Simulation summary

[r2SCAN] Mg+Ti co-substituted rocksalt Al0.75Sc0.25N (cation-site fractions: 8.33% Mg, 8.33% Ti), zero external stress, random alloy modelled by one Al28Sc12Ti4Mg4N48 SQS (remark: the same calculation in r2SCAN+rVV10 missed its lab check): energy relative to the wurtzite phase = 99.3 meV per formula unit
[r2SCAN] F-43m AlSb containing 2.7×10²⁰ cm⁻³ of Se_Sb defects (1.56% of Sb sites), periodic dopant array, charge state q = 0, cell fixed to the undoped r2SCAN+rVV10 lattice, no SOC (remark: not checked against measurements; its carriers are neither clearly free nor bound; the conduction band edge is ill-defined): E(lowest split CBM level, doped) − E_CBM(undoped) = -0.091 eV, spectral weight of the lowest level of the split conduction band edge = 51 %, E(2nd-lowest split CBM level, doped) − E_CBM(undoped) = 0.064 eV, spectral weight of the second-lowest level of the split conduction band edge = 48 %
[RPBE//rev-vdW-DF2] the reaction Si3H8* → SiH3SiH2SiH2* + H* on Si-terminated Mo3Si(110) precovered with 8.9 Si per nm², 1.35 nm² cell: reverse Ea relative to isolated adsorbed products = 1.39 eV, Ea,app (from the gas-phase reactant) = 1.08 eV
[ωB97M-V//r²SCAN+rVV10] AlOF in the amorphous phase, ligand transfer F* + Ga(NMe2)3 → NMe2* + GaF(NMe2)2, which hands NMe2 to a top Al atom (originally bonded to 4 F and 2 O), lateral cell area of 1.39 nm² (remark: r2SCAN+rVV10 missed its lab check on barriers; a higher saddle may lie on the way; a lower path may exist; one site of one small amorphous model; the barrier may be largely the molecule's release from another site; the starting site has a lower form): activation energy Ea, referenced to the adsorbed state = 3.40 eV, relative energy of the transition state, with the separated reactants as zero = -0.13 eV, reverse barrier height referenced to the adsorbed products = 2.02 eV, overall energy barrier, desorption included (largest energy rise from any state to any later state) = 3.49 eV
[LAK with a full core hole on r²SCAN geometries] amorphous GaZnO_x (Ga/Zn = 5/1), O atom (neighbours Ga at 1.85 Å (which has 5 O), Ga at 1.87 Å (4 O), Ga at 2.02 Å (5 O); 1.45 Å from the defect) at an O vacancy (charge +2; the missing O was bonded to 3 Ga; nearest metals Ga at 1.8 Å, Ga at 2.0 Å, Ga at 2.4 Å, Ga at 3.2 Å and Ga at 3.2 Å), broadening = 1 eV, energy calibrated to expt. ZnO peak (remark: such values missed their lab check; a learned potential made the glass): oxygen K-edge photoabsorption onset (defined by σ reaching 0.25 Mb) = 532.48 eV, intensity-weighted mean energy of the O K-edge absorption (528–548 eV) = 539.01 eV, O K-edge XAS peak position (1st of 5 peaks) = 533.9 eV, O K-edge absorption peak energy (2nd of 5 peaks) = 537.4 eV, O K-edge absorption peak energy (3rd of 5 peaks) = 540.3 eV, O K-edge XAS peak position (4th of 5 peaks) = 542.3 eV
[r²SCAN+rVV10] otherwise H-covered Si(001)-2×1, gain peak (mostly the Ge-H stretch of GeH bonded to Ge and two Si) in the infrared difference spectrum (after less before, reacting groups only, field normal to the surface, 20 cm-1 line width) of the step Ge2H6(g) → Ge2H5* + H* (at the two atoms of one dimer (bare Ge and bare Ge)), 2.4 nm² cell (remark: the product may have lower forms): harmonic frequency = 2069 cm⁻¹
[LDA] polar orthorhombic (Pca21) ZrO2 with La on 6.25% of the cation sites and compensating vacancies on 1.56% of the O sites, (001) epitaxial film, biaxial strain of +1%, alloy modelled by one Zr30La2O63 SQS, spatially uniform switching by oxygen transit through the metal planes, via Pbcm (remark: not checked against measurements): switching barrier Eb = 126.1 meV per formula unit, energy of the polarization-reversed state with respect to the starting state, for a fixed dopant arrangement = 4.5 meV per formula unit, spontaneous polarisation along c, taken as half the switched charge = 66.2 μC/cm²
[RPBE//rev-vdW-DF2] MoCl5 on CH3-precovered (6.5 nm⁻²) Si-terminated tetragonal MoSi2(112), simulation cell of 1.24 nm² in the surface plane (remark: the same calculation in rev-vdW-DF2 missed its lab check on clean surfaces; the surface itself rearranges; includes a transfer of charge that depends on the cell, and is probably overstated; it may split as it lands; the layer has a lower arrangement that the search missed; may include a further rebuilding of the surface): binding energy to the surface (negative if bound) = -0.16 eV
[harmonic transition-state theory on r²SCAN+rVV10//rev-vdW-DF2] dissociation of adsorbed SiH2I2 into SiH2I* and I* on the Ru/Si-terminated (110) surface of CsCl-type RuSi at a F precoverage of 12.3 nm⁻², simulation cell of 0.97 nm² in the surface plane (remark: the same calculation in rev-vdW-DF2 missed its lab check on clean surfaces' barriers; the layer has a lower arrangement that the search missed; the surface itself rearranges; counts from the reactant's rearranged layer; the top may be too high, as its layer is in a higher form than the reactant's; may include a further rebuilding of the surface; only an estimate, as no saddle converged; further bonds break past the saddle): log₁₀ of the reaction probability per gas-surface collision at 300 °C, without blocking by the layer = -12.1
[harmonic transition-state theory on RPBE//rev-vdW-DF2] elementary step SiH(CH3)3* → Si(CH3)3* + H* on CH3-covered Ru(0001) with 5.9 preadsorbed CH3 per nm², simulation cell of 1.02 nm² in the surface plane (remark: any barrier to entering the layer is left out; may be too fast, as any rise to the separated fragments isn't counted): log₁₀ of the reaction probability per gas-surface collision at 300 °C, without blocking by the layer = -15.4
[RPBE//r²SCAN+rVV10] hydroxylated α-cristobalite SiO2(101) (single silanols, 4.9 OH/nm²), reaction O-Hf(OiPr)3* → O-Hf(OH)(OiPr)2* + MeCH=CH2 (alkene elimination; following O-H* + Hf(OiPr)4 → O-Hf(OiPr)3* + iPrOH; the grafted Hf is bonded to one O and one OH of the surface), periodic cell with a 1.63 nm² cross section (remark: not checked against measurements): reaction barrier = 1.61 eV, reverse activation barrier Ea,r with respect to the adsorbed products = 1.23 eV
[r2SCAN] Y-doped AlN (P63mc, 2.78% of Al sites substituted, 1.3×10²¹ cm⁻³), r2SCAN cell size and shape kept as before doping, periodically spaced neutral dopants, local point group 3m (remark: not checked against measurements): mean nearest-neighbour distance of yttrium = 2.155 Å, shortest nearest-neighbour bond length at the yttrium atom = 2.141 Å, max. Y NN distance = 2.199 Å, Y off-centering distance = 0.04 Å, mean radius R1 of the replaced atom's first coordination shell in the dopant-free host = 1.891 Å
[r²SCAN-D4//ωB97X-D3(BJ)] gas-phase reaction Ir[MeC(NMe)2](CO)2 + CH3 → Ir(CH3NC(CH2)NCH3)(CO)2 + CH4, Me-amd: N,N'-dimethylacetamidinate (remark: the same calculation in ωB97M-V missed its lab check on transition metals' reaction enthalpies): enthalpy change of the reaction at 298 K = -45.2 kJ/mol
[r²SCAN + T-matrix and Boltzmann transport] alpha-aluminum oxide, aluminum-site carbon, 1×10²⁰ cm⁻³ of defects in the -1 charge state, neglecting phonon-carrier scattering (remark: this method missed its lab check on dopants that give free carriers; the defect's scattering is probably a little low): κL (⊥ c, 300 K) = 29.8 W/m·K, lattice thermal conductivity along the c axis at 300 K = 30.7 W/m·K
[r²SCAN-D4//ωB97X-D3(BJ)] gas-phase reaction Si(OCH3)3(CH2CH2CH3) + cyclo[NHSiH2NHSiH2] → Si(OCH3)2(CH2CH2CH3)(NHSiH2NHSiH2OCH3), second reactant: a molecular model of a silazane ring of two Si; surface modeled: silicon nitride (remark: not checked against measurements; a structure keeps a stray imaginary mode): enthalpy change of the reaction at 298 K = -115.9 kJ/mol
[PBEsol on HSE06 geometries] monoclinic ZrO2 [P21/c], Nb on Zr's site next to interstitial O, charge 0, spin 1/2, about C1 symmetry, nucleus: O with 3 Zr at 2.06 to 2.12 Å, 4.41 Å from the atom with the most spin (remark: this charge is never the stable one): a_iso(¹⁷O) = -5.30 MHz, ¹⁷O dipolar hyperfine coupling T (A∥ = a_iso + 2T) = -4.37 MHz, ¹⁷O quadrupole coupling constant = -0.61 MHz, Voronoi atomic spin population ρ = 0.027 electrons
[r²SCAN+rVV10] (0001)-oriented β-Si3N4 with 6.0 NH2 and 6.0 NH surface species per nm², band of the scissor of NH2 bonded to Hf and Si (mixed with the scissor of NH2 bonded to Hf; 4 modes per cell) at the reacting site before the step N-HfCl2(NH2)* + NH3 → N-HfCl(NH2)2* + HCl (earlier: HfCl4 binds at N-H and loses Cl as HCl, then NH3 replaces the grafted group's Cl with NH2, releasing HCl), lateral cell size 1.5 nm² (remark: such values missed their lab check in r2SCAN+rVV10): intensity-weighted harmonic frequency ΣI_iω_i/ΣI_i = 1556 cm⁻¹, harmonic freq. (deuterated, H → D) = 1151 cm⁻¹
[r²SCAN+rVV10] polar orthorhombic (Pca21) ZrO2 with Al on 3.12% of the cation sites and H on 1.56% of the anion sites, zero stress, single Zr31AlO63H SQS, lowest-energy unconstrained switching path found, 32 f.u. reversed (remark: not checked against measurements): switching barrier Eb = 33.5 meV per formula unit
[LDA] (La, Sc) co-substituted perovskite CaTiO3 (4 La on Ca sites and 4 Sc on Ti sites per 8 formula units), one SQS realization, zero-stress geometry, s.g. P1, a ≤ b ≤ c in pseudocubic notation (remark: not checked against measurements; the perovskite cell's tilts and polarity may come from its cation order; includes local shifts around the defects): mean polar off-centring of titanium along the a axis = 0.015 Å, mean Ti polar displacement ⟨ub⟩ = 0.008 Å, average c-axis polar displacement of titanium atoms = 0.036 Å
[r²SCAN on r²SCAN+rVV10 geometries] clean (-111)-oriented monoclinic HfO2 surface, surface Hf atom (bonded to 5 O, and to O of the adsorbate; 1.0 Å below the adsorbate-free surface's top heavy atom) beside intact adsorbed acetone, surface coverage 0.76 nm⁻² (remark: a bond of the surface opens): Bader effective charge of hafnium in the ground state = 2.62 e, final-state Bader charge of Hf, including the core-hole charge = 2.76 e
[LDA] a bilayer of WSSe (Se-W-S from the bottom) on WSSe (S-W-Se from the bottom) in AbA BcB stacking, at -2% biaxial strain, sites lettered from the bottom, anions in capitals (remark: not checked against measurements): interlayer separation measured between the facing planes of atoms = 3.174 Å, electrostatic potential step Δφ across the slab (vacuum above minus below) = -38.4 mV, ω_shear (rigid layers) = 16.1 cm⁻¹, rigid-layer compressional mode frequency = 25.8 cm⁻¹, valence band splitting at the K point (top two bands) = 52 meV, atom-averaged electrostatic potential of the upper layer minus that of the lower layer = -34.6 mV
[optB86b-vdW on r²SCAN geometries] NbC [Fm-3m], dissolved Cr, rich limits set by the pure elements or spontaneous vacancies, ignoring other compounds (remark: not checked against measurements; this route is in doubt): Q_int (equilibrium, Nb-rich, from the most stable site) = 6.28 eV, Q_int (equilibrium, C-rich, from the most stable site) = 6.41 eV
[optB88-vdW//rev-vdW-DF2] the reaction IrO(chd)* → Ir(chd)* + O* on Ir(100), chd: 1,3-cyclohexadiene (remark: the same calculation in rev-vdW-DF2 missed its lab check): barrier height from the adsorbed reactant to the transition state = 0.57 eV
[HSE06] cubic calcium fluoride [Fm-3m, #225], fluorine divacancy, most stable configuration of each charge state (remark: the supercell may bias an open shell's anisotropy; not checked against measurements): (dE_f/dε_∥)_min over orientations, (001) biaxial strain, tension positive, q = -1, EF = E_VBM = -83 meV/%, upper bound over defect orientations of the formation energy change per unit tensile biaxial strain in the (001) plane, charge -1, Fermi level at VBM = -70 meV/%, minimum ∂E_form/∂ε over orientations, uniaxial tension along [110] with lateral relaxation, charge state -1, Fermi level at Ev = -30 meV/%, max ∂E_form/∂ε for [110] uniaxial stress, tension positive, maximum taken over orientations, charge state q = -1, εF = VBM = -12 meV/%
[HSE06 on r²SCAN geometries] amorphous InGaO_x (In/Ga = 2/1), O atom (bonded to 2 In and 1 Ga at 1.86 to 2.23 Å), quenched structure 6, no defects (remark: such values missed their lab check; a learned potential made the glass): oxygen-17 quadrupolar coupling C_Q = 5.85 MHz
[ωB97X-D3(BJ)] gaseous La(OH)(OiPr)2, name: hydroxodiisopropoxolanthanum: minimum center–ligand bond length r(La–O) = 2.186 Å, largest La–O separation between centre and ligand = 2.195 Å, smallest O–La–O bond angle = 112 deg, maximum O-La-O angle = 117 deg
[detailed balance with unit sticking on r²SCAN+rVV10//rev-vdW-DF2] AlH2Cp adsorbed on Al-terminated NiAl(100) (remark: the same calculation in rev-vdW-DF2 missed its lab check on binding energies; an adsorbate's ring lies on the surface, and has nearly left its metal): log10 of the desorption rate constant in s⁻¹ at 200 °C = -19.9, log10 of the desorption rate constant in s⁻¹ at 300 °C = -12.9, log10 of the desorption rate constant in s⁻¹ at 400 °C = -8.0
[r²SCAN+rVV10] rhombohedral molybdenum disulphide, molybdenum-site calcium (remark: the spin is unsure): number of unpaired spins in charge state 0 = 2, number of unpaired spins in charge state -1 = 1, number of unpaired spins in charge state -2 = 0.0, Ca local moment for q = 0 (PAW sphere) = 0.04 μ_B, Ca local moment for q = -1 (PAW sphere) = 0.02 μ_B
[ωB97X-D3(BJ)] gaseous InFI2: molecular dipole moment = 1.93 D
[r²SCAN+rVV10 with HSE06 band edges] cubic In3AlAs4 (indium aluminum arsenide) [P-43m, #215], aluminum-site manganese, ordered structure, atoms exchanged with the bulk elements (remark: not checked against measurements): midgap formation energy = 0.99 eV, favoured charge state with the Fermi energy at the middle of the band gap = -1 e
[PBEsol on r²SCAN geometries] NbB2 [P6/mmm], Mn migration by the interstitial mechanism (remark: not checked against measurements): diffusion barrier along [100] = 1.56 eV, in-plane migration barrier, (001) plane = 1.60 eV, migration barrier in all three dimensions = 2.43 eV, formation energy of the highest transition state for Mn migration, referenced to bulk Mn = 7.33 eV, energy of the true interstitial relative to the lowest-energy configuration, in which it occupies a host site = 1.60 eV, interstitial migration energy Em along a path that never takes a substitutional site = 0.00 eV
[r²SCAN+rVV10] Si dangling bond back-bonded to three Si atoms near the HfSiO4/Si(001) interface, 0.5 Å into the Si from interface 2, the lower (001) face of Si against HfSiO4, total charge 0, reaction: Si-Cl + H2O → Si-OH + HCl (remark: one path at one site in one model; not checked against measurements): initial-state energy relative to the isolated neutral passivated site and gas-phase H2O = -0.94 eV, energy of the final state with respect to the neutral passivated site alone and a free H2O molecule = 0.45 eV